Formula  Symmetry  Functional  Result
LiBi₂SbO₆  R3  hybrid DFT (HSE06)  ε∞ 4.54; minimum optical phonon frequency at q = 0 75 cm-1; frequency of the highest optical mode at the Γ point (LO–TO splitting included) 675 cm-1
Cs₂BiReO₆  C2/c  DFT (r2SCAN)  ε∞ 2.99; minimum optical phonon frequency at q = 0 -26 cm-1; frequency of the highest optical mode at the Γ point (LO–TO splitting included) 993 cm-1
TiO(C4O4)  P4  DFT (r2SCAN)  ε∞ 4.37
LiLa2CuO4  P4/mmm  DFT (r2SCAN)  ε∞ 5.20; lowest optic-mode frequency ω_opt,min 70 cm-1; frequency of the highest optical mode at the Γ point (LO–TO splitting included) 738 cm-1